a free-standing (100) film of 8 cation layers cut from tetragonal (P42/nmc) HfO2, indexed on a 3.6 × 3.6 × 5.2 Å cell, with 3 × (O replaced by NH) on each face per 37 Å² cell; r2SCAN on r2SCAN+rVV10 geometries (remark: not checked against measurements; it may have no barrier to the lower form; only metastable); surface formation energy (mean of both faces, relative to the crystal and free NH3 and H2O at 0 K) 2.87 J/m2; E_rel w.r.t. bulk monoclinic P21/c, NH3(g) and H2O(g) at 0 K 971.4 meV per cation
substrate-free ZrO2 film with a thickness of 2 cation layers, cut parallel to the (100) plane of the polar Pca21 crystal, polar along c, each face carrying 2 × 2 F in place of 2 O per 26 Å²; PBEsol on r2SCAN+rVV10 geometries (remark: not checked against measurements); surface formation energy (mean of both faces, relative to the crystal and free HF and H2O at 0 K) -1.03 J/m2; E_rel w.r.t. bulk monoclinic P21/c, HF(g) and H2O(g) at 0 K -778.9 meV per cation; E_rel of the parent crystal (reference: bulk monoclinic P21/c) 52.3 meV per cation; absolute difference in E_vac between the top and bottom surfaces 0.00 eV
substrate-free Hf0.5Zr0.5O2 film with a thickness of 8 cation layers, cut parallel to the (100) plane of the polar Pca21 crystal, P ∥ c, alternating Hf/Zr planes, unpassivated; PBEsol in Quantum ESPRESSO on r2SCAN+rVV10 geometries (remark: not checked against measurements); surface formation energy (mean of both faces) 1.54 J/m2